compound  symmetry  method  intensity reflection coefficient at 450 nm [%]  intensity reflection coefficient at 550 nm [%]  intensity reflection coefficient at 633 nm [%]  intensity reflection coefficient at 650 nm [%]
intermetallic La3YCo  C2/m  DFT-r2SCAN  56  58  57  57
intermetallic MnAu  P4/mmm  DFT-r2SCAN  43  46  49  49
V6Si5  Ibam  DFT-r2SCAN  49  52  53  53
intermetallic ScNi3  P63/mmc  DFT-r2SCAN  59  62  64  64
intermetallic SrPt2In2  P21/m  DFT-r2SCAN  53  65  67  67
Y3MgAgAu2In2  Amm2  DFT-r2SCAN  51  54  58  59
lutetium palladium germanide LuPd2Ge  Pnma  DFT-r2SCAN  49  52  54  53
La2PdAg3  Pmm2  DFT-r2SCAN  42  48  55  58
lanthanum palladium phosphide La2Pd8P  Amm2  DFT-r2SCAN  54  58  59  58
intermetallic CuAu5Bi4  I4  DFT-r2SCAN  67  74  75  75
hexagonal barium titanium selenide  -  r²SCAN+rVV10  28  26  31  31
intermetallic CaMg2Ga2  C2/m  DFT-r2SCAN  62  60  57  55
titanium nickel boride Ti2NiB2  P4/mbm  DFT-r2SCAN  52  52  47  47
intermetallic IrCuGa2  Cmme  DFT-r2SCAN  52  51  53  53
B2 NiZn  -  DFT-r2SCAN  44  58  61  61
Ba2AuS3  Immm  r²SCAN+rVV10  21  17  20  21
SrCo2Sb2  I4/mmm  DFT-r2SCAN  34  43  46  48
Y5Pd4Si6  Immm  DFT-r2SCAN  46  46  45  46
intermetallic CaRuIn4  Cmcm  DFT-r2SCAN  55  60  61  62
intermetallic TaNbNiRh  P4mm  DFT-r2SCAN  58  57  56  57
intermetallic Mg2Ir3Al9  Cmcm  DFT-r2SCAN  44  50  52  53
intermetallic Sr6Pd5  Immm  DFT-r2SCAN  47  56  58  59
intermetallic HfRhAl  Pnma  DFT-r2SCAN  50  52  54  54